First-principles data

r2SCAN meta-GGA run on amorphous In-Ga-Zn oxide (In:Ga:Zn = 3:1:2), O atom (neighbours Ga at 1.88 Å (which has 4 O), In at 2.20 Å (5 O), In at 2.25 Å (6 O), In at 2.33 Å (5 O); 2.71 Å from the defect) at an O vacancy holding one H (charge +1; as H on metal; the missing O was bonded to 3 In; nearest metals In at 2.0 Å, In at 2.0 Å, In at 2.2 Å, Ga at 3.5 Å and Zn at 3.7 Å) (remark: not checked against measurements; a learned potential made the glass; without the cell's charged background, about 0.2 eV higher per unit of positive charge; with the core hole its sign may differ) finished: initial-state O 1s core-level shift (CLS) from the mean O binding energy in the defect-free film = 0.80 eV, O 1s binding energy shift in the initial-state approximation, relative to the same atom without the defect = 0.50 eV
HSE06 ΔSCF on r²SCAN+rVV10 geometries run on low-cristobalite SiO2 (101) facet carrying trimethylsilyloxy groups at 2.4/nm² and OH at 2.4/nm², Cl atom (bonded to Si of the surface) of reacted BCl3 (split into CH3BCl2 (with CH3 from the slab, with no bond to the surface) and Cl (on Si)), θ = 0.61 nm⁻² (remark: its lab check passed, but had no case like this; one of several forms of this termination; other products may be lower) finished: Cl 2p3/2 binding energy (referenced to the vacuum level of the adsorbate-free surface, calibrated to one measured line) = 204.41 eV
r²SCAN+rVV10 run on wz-Al0.67Sc0.33N with a cation-site Y concentration of 16.7%, (0001)-oriented film at +1% biaxial strain, single Al24Sc16Y8N48 special quasirandom structure (remark: this method missed its lab check) finished: ion-clamped dielectric constant perpendicular to c = 5.43, electronic dielectric constant along [0001] = 5.65
a collision-limit estimate on ωB97M(2)//PBE0-D3(BJ) run on gas-phase reaction ZnH(SH) → ZnH + SH (remark: not checked against measurements) finished: log₁₀ of the upper-bound high-pressure-limit rate coefficient in s⁻¹ at 200 °C = -23.4, log₁₀ of the upper-bound high-pressure-limit rate coefficient in s⁻¹ at 300 °C = -16.5, log₁₀ of the upper-bound high-pressure-limit rate coefficient in s⁻¹ at 400 °C = -11.6
r2SCAN meta-GGA run on amorphous In-Ga-Zn oxide (In:Ga:Zn = 1:1:2), O atom (neighbours Ga at 1.83 Å (which has 4 O), Zn at 2.16 Å (5 O), Zn at 2.18 Å (5 O), In at 2.19 Å (5 O); 3.35 Å from the defect) at an O vacancy (charge +2; the missing O was bonded to 2 In and 2 Zn; nearest metals Zn at 1.7 Å, In at 2.6 Å, Ga at 3.0 Å, Zn at 3.1 Å and Zn at 3.2 Å) (remark: not checked against measurements; a learned potential made the glass; includes a lasting rearrangement of the glass; without the cell's charged background, about 0.2 eV higher per unit of positive charge; with the core hole its sign may differ) finished: initial-state O 1s core-level shift (CLS) from the mean O binding energy in the defect-free film = 0.67 eV, O 1s binding energy shift in the initial-state approximation, relative to the same atom without the defect = 0.79 eV
HSE06 hybrid DFT run on hexagonal La2O3 in #164, interstitial H atom (H_i), spin magnetic moments of 1 and 0 μB in charge states 0 and -1, respectively, metastable in charge state 0 (remark: one charge is never the lowest (negative U); the host also self-traps holes; such energies were too low in their lab check) finished: E_em^vert (h⁺ capture, initial q = -1) = 0.56 eV, vertical photoionisation energy for hole release from charge state 0 = 2.98 eV
HSE06-D3(BJ)//r²SCAN+rVV10 run on amorphous Al2O3 with 7.2 OH per nm², inhibitor layer of butanal (bound by butanal → C4H8O*), 1.11 nm² cell (remark: r2SCAN+rVV10 missed its lab check on layers' densities and losses; one patch of a glass that a learned potential made; the slab has a lower form; this layer may not form) finished: saturation coverage θ_sat (filled until no sites remain or further molecules gain over 0.5 eV less than the first) = 4.5 molecules per nm²
HSE06 (partly with r²SCAN force constants) + T-matrix and Boltzmann transport run on MgO in Fm-3m, N on O's site, neutral, 1 unpaired electron, 1e20 defects/cm³ (remark: the same calculation in r2SCAN missed its lab check; leaves out scattering by the defect's spin or reorientation; the change in the bonds probably reaches beyond the atoms calculated) finished: defect contribution to the mean phonon scattering rate at 2 THz = 0.56 ns⁻¹, defect contribution to the mean phonon scattering rate at 3 THz = 3.2 ns⁻¹, defect contribution to the mean phonon scattering rate at 4 THz = 12 ns⁻¹, defect contribution to the mean phonon scattering rate at 6 THz = 64 ns⁻¹, defect contribution to the mean phonon scattering rate at 8 THz = 60 ns⁻¹, defect contribution to the mean phonon scattering rate at 12 THz = 77 ns⁻¹